Computed values

With DFT-r2SCAN, we obtain for Rb₃NaCd₂F₉ (P3̄m1) a site-resolved magnetic moment (Cd) of 0.12 μB.
Calculations on SrMg₉Ag₃ (C2/m) with DFT-r2SCAN yield an average Sr Bader charge of 1.26 e, an average Mg Bader charge of 0.91 e and an average Ag Bader charge of -3.16 e.
With DFT-r2SCAN, we obtain for Nb2Ru5Ge (Pbam) an average Nb Bader charge of 1.36 e, an average Ru Bader charge of -0.55 e and an average Ge Bader charge of 0.04 e.
Calculations on CrSeS (P3̄m1) with r²SCAN+rVV10 yield an electric field gradient V_zz at S of -5.54 ×10²¹ V/m², an EFG asymmetry parameter η at the S site of 0.05, an abs(C_Q) for S of 9.29 MHz and a highest zero-field quadrupole resonance frequency of the S nuclei of 4.65 MHz.
Calculations on PtAuIn₂ (P3̄m1) with DFT-r2SCAN yield a total DOS at the Fermi energy calculated with SOC of 0.37 per eV per atom.
With DFT-HSE06, we obtain for Sc3Ti2NbN6 (C2/m) a calculated bandgap energy of 0.00 eV.
With DFT-r2SCAN, we obtain for CaAlF₅ (calcium pentafluoroaluminate) (Immm) an E_hull of 16 meV per atom, a crystal binding energy relative to isolated atoms of 5.45 eV atom⁻¹ and a theoretical density of 2.88 g/cm³.
With DFT-r2SCAN, we obtain for SnIrTe (P2₁/c) an average Sn Bader charge of 0.77 e, an average Ir Bader charge of -0.74 e and an average Te Bader charge of -0.02 e.
With DFT-r2SCAN, we obtain for NiSn₂ (P1̄) an interband ε_2 at 3 eV of 18 and an interband ε_2 at 5 eV of 6.8.
Calculations on La8Ir3PdAu4 (R-3m) with DFT-r2SCAN yield a closest La–Ir contact distance of 2.90 Å, a closest La–Pd contact distance of 2.99 Å and a closest La–Au contact distance of 3.11 Å.
With DFT-r2SCAN, we obtain for Ba₂Au₆ZnBi (C2/m) an average Ba Bader charge of 1.40 e, an average Au Bader charge of -0.54 e, an average Zn Bader charge of 0.49 e and an average Bi Bader charge of -0.04 e.
With DFT-r2SCAN, we obtain for NaSrP₃O₉ (P1̄) a closest P–O contact distance of 1.48 Å, a closest Na–O contact distance of 2.26 Å and a closest Sr–O contact distance of 2.46 Å.
With DFT-r2SCAN, we obtain for CaPt₃P (P4/nmm) an absorption cross section per particle volume (C_abs/V) for a small sphere immersed in water, 400 to 700 nm of 15 μm²/μm³ and an absorption cross section per particle volume (C_abs/V) for a small sphere immersed in water, 700 to 1350 nm of 4.4 μm²/μm³.
With r²SCAN with spin–orbit coupling, we obtain for Ag₂TaNbO₆ (P4/mmm) a spin-splitting energy ΔE (VB) of 0.00 meV, a linear spin-splitting coefficient for holes of 0.00 eV Å, a conduction-band spin splitting of 0.00 meV and a spin-splitting strength α in the conduction band of 0.00 eV Å.
Calculations on VMoSi₄ (C2/m) with DFT-r2SCAN yield a volume of 13.0 Å^3/atom.
Calculations on La₆CoRh₂Pt (R3) with DFT-r2SCAN yield a mean imaginary part of the interband dielectric function from 800 to 2500 nm of 35.
Calculations on LaCo₂Ga₉ (P6/mmm) with DFT-r2SCAN yield a La 5d orbital occupancy per atom of 1.9, a centre of gravity of the occupied La 5d states with respect to the Fermi energy of -2.94 eV, a La 4f orbital occupancy per atom of 0.2, a centre of gravity of the occupied La 4f states with respect to the Fermi energy of -1.68 eV, a Co 3d orbital occupancy per atom of 8.0 and a centre of gravity of the occupied Co 3d states with respect to the Fermi energy of -2.44 eV.
With r²SCAN shifted to the HSE06 gap, we obtain for CsRbTeF₆ (P3) a n_∞ of 1.58, an optical dielectric constant of 2.50, a 589 nm refractive index of 1.60, a Δn(λ → ∞) of 0.064, a birefringence at 589 nm of 0.070 and an Abbe value of 46.
Calculations on Ba₂MgAg₆Al (R3̄m) with DFT-r2SCAN yield an interband ε_2 at 0.5 eV of 74, an interband ε_2 at 0.75 eV of 59, an interband ε_2 at 1 eV of 34, an interband ε_2 at 1.25 eV of 25, an interband ε_2 at 1.5 eV of 20 and an interband ε_2 at 2 eV of 9.3.
With DFT-r2SCAN, we obtain for Ti₈CO₃ (C2/m) an average Ti Bader charge of 0.81 e, an average C Bader charge of -2.06 e and an average O Bader charge of -1.46 e.
Calculations on Cs₂MnF₅ (P4/mmm) with r²SCAN with spin–orbit coupling yield a MCA constant of 0.61 MJ/m³ and an E_MCA of 0.67 meV per magnetic atom.
With DFT-r2SCAN, we obtain for CaAu6Sn (P-1) an absorption cross section per particle volume (C_abs/V) for a small sphere immersed in water, 400 to 700 nm of 22 μm²/μm³ and an absorption cross section per particle volume (C_abs/V) for a small sphere immersed in water, 700 to 1350 nm of 3.1 μm²/μm³.
With DFT-r2SCAN, we obtain for La₈PdPt₅ (I4̄) a plasma frequency of 1.78 eV, a root mean square (RMS) electron velocity on the Fermi surface of 1.78 ×10⁵ m/s, a ρλ of 30.8 ×10⁻¹⁶ Ω m², a minimum unscreened plasma frequency of 1.76 eV, a highest plasma frequency ω_p in any direction of 1.79 eV and a resistivity–mean free path product along the best axis of 30.6 ×10⁻¹⁶ Ω m².
Calculations on NdSmO₂Se (P3m1) with DFT-r2SCAN yield an energy spacing of the two uppermost valence bands of 0.00 eV.